Computed values

DFT-r2SCAN predicts that a substitutional scandium impurity at the aluminum site in sapphire (Al₂O₃) (charge-state-specific ground-state geometry) (remark: the supercell may bias an open shell's anisotropy; not checked against measurements) has a lowest principal value of the elastic dipole (positive if it expands the crystal) (charge -1, Fermi level at the valence band top) of 5.6 eV, a middle principal value of the elastic dipole (positive if it expands the crystal) (charge -1, Fermi level at the valence band top) of 22.9 eV and a highest principal value of the elastic dipole (positive if it expands the crystal) (charge -1, Fermi level at the valence band top) of 22.9 eV. ωB97M-V//ωB97X-D3(BJ) predicts that the gas-phase insertion WH2Cp2 + GeH2 → WH(GeH3)Cp2 (remark: this method missed its lab check on activation energies) has an activation enthalpy at 298 K (from separated reactants, singlet path) of -28.3 kJ/mol. HSE06 on r2SCAN geometries gives an O atom (of a hydroxyl; neighbours Ga at 1.96 Å (which has 5 O), In at 2.13 Å (6 O); H at 0.989 Å; 0.99 Å from the defect) at interstitial H (charge +1; as a hydroxyl; nearest metals Ga at 2.5 Å, Ga at 2.6 Å, In at 2.7 Å, Ga at 3.2 Å and Ga at 3.4 Å) in amorphous In-Ga-O with In:Ga = 1:5 (remark: such values missed their lab check; a learned potential made the glass; includes a lasting rearrangement of the glass) a quadrupole coupling C_Q of ¹⁷O of 7.09 MHz and a field-gradient asymmetry η of 0.60. r2SCAN on r2SCAN+rVV10 geometries predicts that a surface Ti atom (bonded to 5 O, and to O of the adsorbate; 1.6 Å below the adsorbate-free surface's top heavy atom; Ti-O 1.85 to 2.04 Å, Ti-adsorbate O 2.01 Å) beside the adsorbed product of the step OH* + MeSO3H → O3SMe* + H2O on anatase TiO₂(001) hydroxylated to 4.7 terminal OH groups/nm² (adsorbed at an areal density of 0.78/nm²) (remark: the real surface's full reconstruction is left out; the product may have lower forms) has a Bader charge of Ti (ground state) of 2.35 e and a Bader charge of Ti (with the core hole, counting its charge) of 2.15 e. DFT (LDA) gives Li/Y co-substituted ZnO in the layered hexagonal phase, kept flat, with cation-site fractions of 16.7% and 16.7%, respectively (fully relaxed, single Zn₃₂Li₈Y₈O₄₈ SQS) (remark: not checked against measurements) a lattice constant a of 3.448 Å and a lattice constant c of 4.468 Å. rev-vdW-DF2 predicts that the reaction Cu(hfac)(cod)* → Cu(cod)* + hfac* on Al-terminated θ-CuAl2(001) precovered with 1.6 CH3CH(CH2)CH3 per nm² (1.83 nm² cell, cod: 1,5-cyclooctadiene, hfac: hexafluoroacetylacetonate) (remark: this method missed its lab check on clean surfaces' barriers; the surface itself rearranges; an adsorbed state may be short-lived; it may split as it lands; the layer has a lower arrangement that the search missed; the layer rearranges into a lower form than its reference; no saddle was found on the path) has an energy of the proposed path's top above the adsorbed reactant of 0.02 eV. DFT-r2SCAN gives a substitutional lead impurity at the hafnium site in hafnon (HfSiO₄) a unpaired electrons (charge 0) of 0.0, a unpaired electrons (charge -1) of 1, a unpaired electrons (charge -2) of 0.0 and a local moment on the Pb atom (charge -1, in its PAW sphere) of 0.39 μB. r2SCAN+rVV10 predicts that the reaction O-VCl3* + H2O + H2O → O-VCl2(OH)* + HCl + H2O (co-reactant's ligand exchange; following O-H* + VCl4 → O-VCl3* + HCl; the grafted V is bonded to one O and one OH of the surface) on α-cristobalite SiO2(101) with 4.9 single silanols per nm² (1.63 nm² cell) (remark: this method missed its lab check on barriers) has an activation barrier (from the adsorbed state) of 0.86 eV, a transition-state energy (relative to the separated reactants) of -0.76 eV, a reverse barrier (from the adsorbed products) of 0.01 eV and an overall barrier (largest rise from any state to a later one, desorption included) of 1.66 eV. LAK with a full core hole on r2SCAN geometries gives an O atom (neighbours Ga at 1.83 Å (which has 4 O), Ga at 1.88 Å (5 O), Ga at 1.95 Å (5 O)) in amorphous 1:4:1 indium-gallium-zinc oxide (quenched, defect-free, sample ID 4, 1 eV broadening applied, energy calibrant: measured ZnO peak) (remark: such values missed their lab check; a learned potential made the glass) an onset of the O K-edge absorption (where the cross-section reaches 0.25 Mb) of 532.45 eV, a centroid of the O K-edge absorption (over 528 to 548 eV) of 539.40 eV, a peak energy of the O K-edge absorption (1st of 2 peaks) of 533.9 eV and a peak energy of the O K-edge absorption (2nd of 2 peaks) of 539.3 eV. LC-ωPBE-D3(BJ)/SMD//B3LYP-D4 predicts that the aqueous cleavage of the Ge-Ge bond of Ge(OGeH3)(GeH3)2-GeH3 (a cluster model of germanium under its native oxide) by water (associative pathway in pure water, 3 extra explicit H2O) (remark: this method missed its lab check; ωB97M-V's barriers for Ge and SiGe are far above those from measured etch rates) has a Gibbs energy barrier at 25 °C (largest rise from the reactants or any minimum reached first) of 155.8 kJ/mol and a log10 of the Eyring rate per bond in s⁻¹ (25 °C, in pure water) of -14.5. DFT-HSE06 predicts that an O atom (bonded to 2 Zn at 2.04 to 2.12 Å, 1 Hf at 2.06 Å and 1 In at 2.34 Å; 2.3 Å from the defect's centre; 1.0 Å into the amorphous InGaZn4O7 from the interface) at an O vacancy (charge 0; 0.6 Å into the amorphous InGaZn4O7 from the interface) in a stack of HfO₂ on InGaZn₄O₇ (both amorphous) (remark: one small model of the interface) has an intrinsic-atomic-orbital (IAO) charge of O (ground state) of -1.03 e. ωB97M-V/C-PCM//B3LYP-D4 predicts that the aqueous cleavage of the Si-N bond of Si(NH₂)F₂-NHSiH₃ (a cluster model of silicon nitride) by the HO₂⁻ anion with its O-O bond intact (3 additional explicit water molecules, 1 M etchant, associative pathway, not the lowest path found) (remark: this method missed its lab check; ωB97M-V's Si-N barriers are far below those from measured etch rates) has a Gibbs energy barrier at 25 °C (largest rise from the reactants or any minimum reached first) of 54.5 kJ/mol. DFT-r2SCAN predicts that Cl-for-Cu substitution at the metastable form of the commensurate interface of Al-terminated θ-phase CuAl₂(001) with N-terminated WC-structured TaN(0001) (solute occupying the most open Cu site, one per 1.08 nm², surface cells matched 3:15, rotated by 15°, TaN strained 0.1% and -3.7%) (remark: not checked against measurements; an idealized interface, with no sites tried inside the TaN; the clean interface may be only metastable; a lower structure may exist; the solute relaxes over 1 Å off that site) has a segregation energy from its most stable form, off the lattice sites beside an empty Cu site, in bulk CuAl2 (negative if bound) of -2.61 eV. harmonic transition-state theory on rev-vdW-DF2 gives CoSi₂(110), Co/Si-terminated: cyclo[C(CCH₂)CHCHCHCH]* → cyclo[C(CCH₂)CCHCHCH]* + H* (remark: this method missed its lab check on barriers) a log10 of the forward rate constant in s⁻¹ (200 °C) of 7.6, a log10 of the forward rate constant in s⁻¹ (300 °C) of 8.8, a log10 of the forward rate constant in s⁻¹ (400 °C) of 9.6, a log10 of the backward rate constant in s⁻¹ (300 °C, per site at unit coverages) of 6.7 and a log10 of the reaction probability per collision from the gas (300 °C) of 0.0. B3LYP-D4/C-PCM with no outer waters predicts that aqueous-phase [Ge(C₂H₄O₂)(OH)(H₂O)]+ (distorted trigonal pyramidal, singlet, ligand bound by 1 carboxyl O, protonated at carboxyl O; ligand, in any protonation state: acetate) has a O-H bond length of the most positive H of 0.975 Å, a zero-point energy of 261.7 kJ/mol and a coordination number of Ge of 3. r2SCAN ΔSCF predicts that the strontium-zirconium pair (Sr_Hf–Zr_Hf) in baddeleyite-type HfO₂ (charge -2, atom: O with 1 Zr at 1.94 Å, 1 Hf at 2.04 Å and 1 Sr at 2.29 Å, 1.9 Å from the defect) (remark: such values missed their lab check) has a core-level O 1s binding-energy shift (relative to the same site in the perfect crystal) of -1.01 eV, a core-level O 1s binding-energy shift (relative to the mean over O's sites in the perfect crystal) of -1.25 eV, an initial-state part of the O 1s shift (relative to the same site in the perfect crystal) of -0.97 eV and a final-state (screening) part of the O 1s shift (relative to the same site in the perfect crystal) of -0.04 eV. DFT-PBEsol predicts that wurtzite GaN co-doped with Ca (8.33% of cation sites) and Zr (8.33% of cation sites) ((0001)-oriented film at 0% epitaxial strain, biaxial, one Ga₄₀Ca₄Zr₄N₄₈ special quasirandom structure, uniform switching through the hexagonal layered (h-BN-type) phase) (remark: the same calculation in r2SCAN+rVV10 missed its lab check; real films switch at far lower fields) has an intrinsic coercive field from the path's steepest slope (forward) of 32.9 MV/cm and an intrinsic coercive field from the path's steepest slope (backward) of 32.0 MV/cm. DFT-r2SCAN predicts that Ga solute at the (101̄2)[12̄10] symmetrical tilt grain boundary in hcp Ru (Ru substitutional site, 2.9 Å off the boundary plane, 1 solute/0.69 nm²) (remark: this method missed its lab check) has a segregation energy from a substitutional site in bulk Ru (negative if bound) of -0.25 eV. PBE0-D3(BJ)//ωB97X-D3(BJ) predicts that the gas-phase dissociative ionization e⁻ + TiF3(NMe2) → TiF3 + NMe2⁺ (rearranged) + 2 e⁻ (remark: not checked against measurements) has a thermochemical threshold energy at 0 K of 8.96 eV. DFT-r2SCAN predicts that C impurity at the Sigma 3 (112) symmetric tilt boundary about [11̄0] in bcc W (one impurity atom per 0.74 nm²) (remark: not checked against measurements) has a free-surface segregation energy from an interstitial site in bulk W (negative if bound) (solute at its most stable site on either fracture surface) of -2.08 eV. B3LYP-D4/C-PCM predicts that the third intermediate in the aqueous cleavage of the Si-N bond of Si(NHSiH3)(NH2)2-NH2 (a cluster model of silicon nitride) by HF with H3PO4 (3 further explicit waters, etchant at 1 mol/L, its parts already together, associative path; at this point: adduct) has a Si-N distance (bond to the leaving group) of 1.972 Å. r2SCAN-D4/SMD//B3LYP-D4 predicts that OH⁻-induced Si–Si cleavage of SiH(SiH₃)₂-SiH₃ in water (cluster model for Si) (explicit solvation by 3 further H2O, 1 mol dm⁻³ etchant, by an associative mechanism) (remark: this method missed its lab check) has a Gibbs energy of the second transition state relative to the separated reactants (Si-Si breaks, 25 °C) of 58.8 kJ/mol. HISS predicts that an O vacancy near the interface of Al₂O₃/SiO₂ on the (001) surface of Si (0.9 Å from the lower Si(001) interface (interface 4) into the amorphous SiO₂, bonded to 2 Si atoms) (remark: one site in one model; one charge is only metastable; includes a wider rearrangement of the stack; not converged with the cell's size; the same calculation in HSE06 missed its lab check) has a transition level above valence band of Si (+1/0) of -1.56 eV. r2SCAN with HSE06 band edges gives a substitutional aluminum impurity at the magnesium site in cubic ordered Mg₀.₁₂₅Zn₀.₈₇₅Se (F4̄3m, No. 216) (ordered alloy) (remark: this method missed its lab check) a highest stable charge of 1 e and a lowest stable charge of 0.00 e.